Calculated properties

crystal  symmetry  system  functional  remark  ΔE_f [eV]
half-Heusler MgCuSn  -  neutral Sn vacancy, 24-atom simulation cell, with respect to the elemental phases  DFT (PBE)  doubtful  2.06
monoclinic ordered In₀.₈Ga₀.₂As  Cm, monoclinic  neutral In interstitial, 30-atom simulation cell, with respect to the elemental phases  WC  doubtful: it includes the strain energy of another functional's geometry  2.15
trigonal Si₃CGe₂  P3m1, trigonal  neutral C vacancy, 24-atom simulation cell, with respect to the elemental phases  DFT (r2SCAN)  doubtful: it includes the strain energy of another functional's geometry  -0.77
triclinic Si₆Ge₃CSn₂  P1, triclinic  neutral antisite C on the Ge sublattice (next to 1 C), 36-atom simulation cell, with respect to the elemental phases  DFT (PBE)  doubtful: it includes the strain energy of another functional's geometry  2.05
rhombohedral Y₂Sc₃N₅  R3̄m, rhombohedral  neutral Sc vacancy (site 1 of 2), 30-atom simulation cell, with respect to the elemental phases  PW91  doubtful: it includes the strain energy of another functional's geometry  9.67
orthorhombic TiNb₇N₈  Pmm2, orthorhombic  neutral N vacancy (site 3 of 4), 32-atom simulation cell, with respect to the elemental phases  PET-MAD-S 1.6 (machine-learned potential)  -  2.21
trigonal Mg₃La₃TlGa₂  P3, trigonal  neutral antisite Ga on the Mg sublattice, 27-atom simulation cell, with respect to the elemental phases  DFT-LDA  doubtful: it includes the strain energy of another functional's geometry  0.17
tetragonal Ni₃Fe  I4/mmm, tetragonal  neutral Ni vacancy (site 2 of 2), Ni-rich environment, 32 atoms per supercell  PET-OMat-S (machine-learned potential)  -  1.77
trigonal ScCu₂InO₄  P3̄m1, trigonal  neutral Sc interstitial, 32-atom simulation cell, with respect to the elemental phases  DFT-LDA  -  -0.77
Zr₂AlN MAX phase  -  neutral Zr vacancy, 32-atom simulation cell, with respect to the elemental phases  MACE-MPA-0 (machine-learned potential)  -  3.12
monoclinic YSc₄N₅  C2/m, monoclinic  neutral Sc vacancy (site 1 of 2), 30-atom simulation cell, with respect to the elemental phases  SevenNet-l3i5 (machine-learned potential)  -  7.98
orthorhombic NaPdPSe₄  Fmmm, orthorhombic  neutral antisite P on the Pd sublattice, 28-atom simulation cell, with respect to the elemental phases  DFT (PBE)  doubtful: it includes the strain energy of another functional's geometry  1.57
triclinic ordered Si₀.₅Ge₀.₅  P1, triclinic  neutral Ge vacancy (site 1 of 6), Si-rich environment, 24 atoms per supercell  PBE+rVV10L  doubtful: it includes the strain energy of another functional's geometry  2.80
rhombohedral KLiTa₂O₆  R3, rhombohedral  neutral Ta vacancy (site 1 of 2), 30-atom simulation cell, with respect to the elemental phases  DFT (PBEsol)  -  16.74
trigonal Pt₂Ga₃  P3̄m1, trigonal  neutral Ga vacancy (11-fold site), Pt-rich environment, 30 atoms per supercell  PET-OMat-S (machine-learned potential)  -  0.20
D023 zirconium trialuminide  -  neutral C in an interstitial position, Al-rich environment, 40 atoms per supercell  DFT (r2SCAN)  -  1.40
tetragonal ZrTiHf₂C₂N₂  P4/mmm, tetragonal  neutral Hf vacancy, 32-atom simulation cell, with respect to the elemental phases  DFT (r2SCAN)  -  6.49
YCI  C2/m  neutral C interstitial, 24-atom cell, from the pure elements  PET-OMAD-S (machine-learned potential)  doubtful: it includes the strain energy of another functional's geometry  2.24
trigonal selenium (Se)  P3₁21, trigonal  neutral vacancy, biaxially strained by -0.8% in the (0001) plane, supercell of 27 atoms, pure-element chemical potentials  DFT (PBE)  doubtful  0.87
monoclinic ordered InP₀.₂As₀.₈  Cm, monoclinic  neutral Cu in an interstitial position, 30-atom simulation cell, with respect to the elemental phases  SevenNet-0 (machine-learned potential)  -  1.06
GeSb2Se4  R3m  neutral O interstitial, 28-atom cell, from the pure elements  SevenNet-l3i5 (machine-learned potential)  doubtful: it includes the strain energy of another functional's geometry  -0.47
GeH  -  neutral Ge vacancy in a sheet, 36-atom cell, Ge-rich  MACE-MPA-0 (machine-learned potential)  -  1.04
tetragonal WGeSi  I4mm, tetragonal  neutral Si vacancy, 27-atom simulation cell, with respect to the elemental phases  DFT (PBEsol)  -  2.06
delafossite CuRhO₂  -  neutral Cu vacancy, 28-atom simulation cell, with respect to the elemental phases  SevenNet-0+D3(BJ) (machine-learned potential)  -  0.56
tetragonal TlCuZrN₂  P4̄m2, tetragonal  neutral Cu vacancy, 40-atom simulation cell, with respect to the elemental phases  PET-OMat-S (machine-learned potential)  -  -0.13
trigonal HfTaNbC₃  P3m1, trigonal  neutral C interstitial, 24-atom simulation cell, with respect to the elemental phases  DFT (PBE)  -  4.69
tetragonal platinum(II) sulfide (PtS)  P4₂/mmc, tetragonal  neutral S vacancy, in-plane strain: -0.75% biaxial, plane: (001), cell size: 32 atoms, μ_S at the S-rich limit  DFT (PBE)  doubtful: it includes the strain energy of another functional's geometry  2.90
Mg2Cd2ZnTe5  Cm  neutral Te vacancy (next to 1 Cd, 2 Mg and 1 Zn), 30-atom cell, from the pure elements  DFT (PBEsol)  -  2.85
orthorhombic Cu₃Al₅  Pmm2, orthorhombic  neutral Al vacancy (site 2 of 4), Cu-rich environment, 32 atoms per supercell  PW91  doubtful: it includes the strain energy of another functional's geometry  0.26
WC-type niobium nitride  P6̄m2, hexagonal  neutral C in an interstitial position, Nb-rich environment, 36 atoms per supercell  rSCAN  doubtful: it includes the strain energy of another functional's geometry  5.79
ZnSiN2  P3m1  neutral Cu interstitial, 36-atom cell, from the pure elements  DFT-LDA  doubtful: it includes the strain energy of another functional's geometry  2.01
rhombohedral Ga₂NAs  R3m, rhombohedral  neutral Cu in an interstitial position, 28-atom simulation cell, with respect to the elemental phases  DFT (r2SCAN)  doubtful: it includes the strain energy of another functional's geometry  0.95